Simulation summary

According to r2SCAN+rVV10, Cs2CuVSe4 (Fddd) has a ρ of 4.59 g cm⁻³, a decomposition energy (negative if stable) of -16 meV atom⁻¹ and a cohesive energy per atom of 3.78 eV atom⁻¹.

At the r2SCAN meta-GGA level, Ti10O19 (No. 12) shows a net spin moment of 0.00 μ_B/atom.

At the r2SCAN meta-GGA level, MgAl2SnN4 (No. 114) shows a G of 92 GPa and a Young's modulus of elasticity of 233 GPa.

At the r2SCAN meta-GGA level, LiRhZnSn (111) (No. 216) (remark: on the Zn side of (111), nearest to Rh) shows a dissociative adsorption barrier of gas-phase H2 (r2SCAN) of 0.19 eV.

According to r2SCAN+rVV10, against HSE06's band edges, a P substitutional on Te in Mg2CdBe2Te5 (No. 5) has an EA − EV for P of 0.52 eV and an ionization energy of the deepest defect level, measured from the nearer band edge of 0.52 eV.

At the r2SCAN meta-GGA level, Zr2MnZn (Fm-3m) shows a maximum magnetic moment on an individual atom of 3.61 Bohr magnetons, a magnetic polarization J of 0.32 T, an abs(P(EF)) of 47 % and an energy change from FM to the most stable non-FM ordering of 114 meV per magnetic atom.

At the r2SCAN meta-GGA level, Tl4Al6SiS13 (I-4c2) shows a cell volume per atom of 27.0 Å³/atom.

According to r2SCAN meta-GGA, CsLuAu2Sb2 (No. 194) has a cell volume per atom of 30.1 Å³/atom.

At the r2SCAN+rVV10 level, Sr4GeTe2 (Pnma) shows a calculated energy gap of 0.12 eV.

At the r2SCAN+rVV10 level, BiCdO2Cl (No. 99) shows a net spin moment of 0.00 μ_B/atom.

According to a calculation of effective masses (r2SCAN on HSE06's structure, without spin-orbit coupling), Ca4Al6O13 (I-43m) (remark: or more) has an average hole effective mass of 50.00 m_0, a minimum eigenvalue of the hole effective-mass tensor of 50.00 m_0 and a maximum eigenvalue of the hole effective-mass tensor of 50 m_0.

At the r2SCAN meta-GGA level, GdBi3O6 (No. 15) shows a ρ of 8.09 g cm⁻³, a decomposition energy (negative if stable) of 25 meV atom⁻¹ and a cohesive energy per atom of 4.69 eV atom⁻¹.

According to r2SCAN, against HSE06's band edges, H at an interstitial site in CdBe4Te5 (No. 31) has a defect donor level below the conduction band edge of 0.93 eV, an energy of the defect's acceptor level (E_VBM = 0) of 0.12 eV, an ionization energy of the deepest defect level, measured from the nearer band edge of 0.12 eV and an E_f(H_i⁺) at the VBM referenced to H2(g) of 1.55 eV.

At the HSE06 hybrid DFT level, La12Cu11CoO36 (P-1) shows a ρ of 7.25 g cm⁻³ and a decomposition energy (negative if stable) of 65 meV atom⁻¹.

At the r2SCAN meta-GGA level, Ti4TaC3N2 (110) (No. 139) shows a surface energy of 1.61 J m-2.

According to r2SCAN meta-GGA, Mg3CdO4 (No. 47) has a net spin moment of 0.00 μ_B/atom.

At the r2SCAN meta-GGA level, Ag16FeAl7B8O32 (I-4) shows a heat of formation of -1.80 eV atom⁻¹.

According to r2SCAN+rVV10, NaSbSe2 (C2/c) has a total (electronic + ionic) dielectric constant ε0 for screening of a point charge of 22.7.

At the r2SCAN+rVV10 level, Hg3Cd5P16 (No. 1) shows a net spin moment of 0.00 μ_B/atom.

At the r2SCAN meta-GGA level, Hf2Ru5OsAl4 (No. 164) (remark: the magnetic order is undecided) shows a maximum magnetic moment on an individual atom of 0.32 Bohr magnetons, a magnetic polarization J of 0.00 T, an abs(P(EF)) of 0.00 % and an energy change from FM to the most stable non-FM ordering of -2 meV per magnetic atom.

According to r2SCAN+U, ZnMo2O4 (No. 51) has a cell volume per atom of 12.1 Å³/atom.

At the r2SCAN meta-GGA level, Sc4CoIr (No. 216) shows a ρ of 6.39 g cm⁻³, a decomposition energy (negative if stable) of 111 meV atom⁻¹, a cohesive energy per atom of 5.11 eV atom⁻¹ and a DOS at the Fermi level of 0.86 per eV per atom.

According to r2SCAN meta-GGA, Zr2GeSiSe2 (No. 115) has a cell volume per atom of 18.9 Å³/atom.

At the the study of a defect (r2SCAN, along one configuration coordinate) level, Mn on Fe's site in FeSi6P4 (P1) shows a RT width of the acceptor PL band of 0.22 eV and a Huang-Rhys factor of the defect of 3.5.